Computed values

[DFT-HSE06] monoclinic Pd(SeO3)2 (P21/c), (011) slab, O-terminated, with Se and O beneath, from the bulk band edges: IP = 9.8 eV
[DFT-r2SCAN] orthorhombic Sc3Co2Si3 (Cmcm), (100) slab, Sc3Co2Si3-terminated, with Sc3Co2Si3 beneath: on-site magnetic moment μ of the outermost Co atoms = 1.34 μB
[r2SCAN with HSE06 band edges] triclinic BiCuW2O8 (P-1), Bi monovacancy (V_Bi), in the growth that favours it most (remark: further charges may be stable): defect formation energy with EF halfway between the VBM and CBM = -0.42 eV
[DFT-HSE06] ZrSiO4 (I41/amd), F on O's site next to Y on Zr's site: (+/0) donor level above the valence band = 0.02 eV, (+/0) donor level below the conduction band = 6.43 eV
[DFT-r2SCAN] tetragonal Hf5Te4 (I4/m), dilute Al dopant (remark: it replaces Te): solution enthalpy at the solid solubility limit = 1.48 eV, solute misfit volume = -2.3 Å³ per solute atom
[r2SCAN with HSE06 band edges] trigonal barium metatantalate (P-31m), Fe substitutional on Ta (Fe_Ta): 0–0 transition energy for electron capture starting from charge state -1 = 3.04 eV, reorganization energy for electron capture by the q = -1 defect = 1.37 eV, average phonon energy for electron capture in charge state -1 = 71 meV, classical barrier height Eb for radiationless electron capture at defect charge -1 = 0.51 eV, Eem (radiative e⁻ capture, initial charge -1) = 1.67 eV, PL band width W(300 K) for electron capture by the -1 state = 0.78 eV
[DFT-r2SCAN] tetragonal SrCu2O2 (I41/amd), self-localized electron (remark: no self-trapped carrier was found): polaron stabilization energy = 0.00 eV
[DFT-r2SCAN] orthorhombic CaNiIn4 (Cmcm), (010) slab, terminated by 2 In, with In beneath and, on the other side, In-terminated, with Ca beneath: average surface energy of the two slab faces = 0.86 J m⁻², average tensile surface stress (τ11 + τ22)/2 = 0.6 N/m
[DFT-r2SCAN] tetragonal ordered Mg0.5Cd0.5SiP2 (I-4), neutral Si monovacancy (V_Si), site 2b at 0 0 0.5, Si-rich (remark: ends as P on Si's site beside a vacancy of P): formation energy E_f = 2.9 eV
[r2SCAN with HSE06 band edges] 3C-silicon carbide (F-43m), Ni substitutional on Si (Ni_Si): 0–0 transition energy for electron capture starting from charge state +1 = 1.32 eV, reorganization energy for electron capture by the q = +1 defect = 0.27 eV, average phonon energy for electron capture in charge state +1 = 78 meV, lower limit on the Huang–Rhys factor for electron capture by a center of charge +1 = 3.4, classical barrier height Eb for radiationless electron capture at defect charge +1 = 1.03 eV, Eem (radiative e⁻ capture, initial charge +1) = 1.05 eV
[DFT-r2SCAN] WB4 (P63/mmc), (10-11) surface, ending in B over 2 B: surface energy σ = 3.0 J m⁻²
[DFT-HSE06] CuNiFe4O8 (C2/m), (100) surface, ending in half a plane of Fe2O2 over O, from the bulk band edges: IP = 8.5 eV
[DFT-r2SCAN] orthorhombic SmPtSn (Pnma), (100) slab, Sm-terminated, with Sn beneath: work function Φ = 2.6 eV
[DFT-HSE06] aluminum nitride, Li substitutional on Al complexed with a Si substitutional on Al (Li_Al–Si_Al): association energy (Li_Al^{0} + Si_Al^{+} -> (Li_Al–Si_Al)^{+}, positive means attraction) = 0.36 eV, association energy (Li_Al^{-} + Si_Al^{+} -> (Li_Al–Si_Al)^{0}, positive means attraction) = 0.80 eV, association energy (Li_Al^{2-} + Si_Al^{+} -> (Li_Al–Si_Al)^{-}, positive means attraction) = 1.26 eV
[r2SCAN with HSE06 band edges] monoclinic KBOF2 (P21/c), Be substitutional on B (Be_B), site 4e at 0.08 0.15 0.18: number of unpaired spins in charge state 0 = 1, number of unpaired spins in charge state -1 = 0.00
[DFT-r2SCAN] BiTiTaO6 (P-31c), (10-10) surface, ending in Ti (out of TiTa) over half a plane of O, half a plane of O, Ta (out of TiTa) and Bi2O4, from the bulk band edges: EA = 3.4 eV
[r2SCAN with HSE06 band edges] monoclinic AgIn(SO4)2 (C2/m), native O interstitial (O_i), in the growth that favours it most (remark: further charges may be stable): defect formation energy with EF halfway between the VBM and CBM = 2.91 eV
[r2SCAN with HSE06 band edges] N-wollastonite (YSiO2N) (C2/c), Eu substitutional on Y (Eu_Y), site 4a at 0 0 0 (remark: By its imaginary polar vibration the perfect crystal would distort at 0 K, and these numbers are for the undistorted form): luminescence band width at 300 K for capture of a hole by the defect with charge -1 = 0.62 eV
[r2SCAN with HSE06 band edges] Cs2I4O11 (P21/c), interstitial O, in equilibrium with the phases into which the crystal would decompose: ΔEf(q = +2) with the Fermi energy at the VBM = -1.58 eV, ΔEf(q = +1) with the Fermi energy at the VBM = -0.20 eV, ΔEf(q = -1) with the Fermi energy at the VBM = 3.91 eV, ΔEf(q = -2) with the Fermi energy at the VBM = 4.89 eV
[PBE0] zinc oxide, Cu substitutional on Zn complexed with an O monovacancy (Cu_Zn–V_O): association energy (Cu_Zn^{0} + V_O^{2+} -> (Cu_Zn–V_O)^{2+}, positive means attraction) = 0.59 eV, association energy (Cu_Zn^{0} + V_O^{+} -> (Cu_Zn–V_O)^{+}, positive means attraction) = 0.91 eV
[DFT-HSE06] CaCr0.5Al1.5O4 (Pnma), random substitutional alloy: computed electronic band gap = 4.9 eV
[DFT-r2SCAN] tetragonal RhIn3 (P42/mnm), (100) slab, terminated by half a layer of In, with RhIn2 beneath: work function Φ = 4.2 eV
[r2SCAN with HSE06 band edges] monoclinic LaTa3O9 (C2/m), Ta antisite on the La site (Ta_La) (remark: further charges may be stable): number of unpaired spins in charge state +2 = 0.00, number of unpaired spins in charge state +1 = 1
[DFT-r2SCAN] RbAuO (I4/mmm), (110) surface, ending in Rb2AuO2 over 2 Au: mean in-plane tensile surface stress = 0.5 N/m